[r2SCAN] Ga-Zn-O in the amorphous phase (Ga:Zn at. ratio 2:1), Ga atom (bonded to 4 O; 3.73 Å from the defect) (the lower in coupling of 2 such) at an O vacancy holding one H (charge -1; as H on metal; the missing O was bonded to 3 Ga; nearest metals Ga at 1.6 Å, Ga at 1.7 Å, Ga at 2.2 Å, Zn at 3.3 Å and Ga at 3.5 Å) (remark: such values missed their lab check; a learned potential made the glass; metals trap two of the electrons): nuclear quadrupole coupling constant C_Q of ⁷¹Ga = -12.8 MHz, electric field gradient asymmetry parameter = 0.53
[LAK on r2SCAN geometries] Ga-Zn-O in the amorphous phase (Ga:Zn at. ratio 5:1), Ga atom (neighbours O at 1.83, 1.87 and 1.89 Å; H at 1.56 Å; nearest metal Ga at 3.01 Å; 1.56 Å from the defect) at an O vacancy with one H 3.9 Å away (charge +1; as H on metal; the missing O was bonded to 3 Ga; the metals nearest to the vacant site are Ga at 1.8 Å, Ga at 2.1 Å, Ga at 2.4 Å, Ga at 2.9 Å and Ga at 3.2 Å) (remark: such values missed their lab check; a learned potential made the glass; the sign means little, as η is near 1): nuclear quadrupole coupling constant C_Q of ⁷¹Ga = -22.7 MHz, electric field gradient asymmetry parameter = 0.94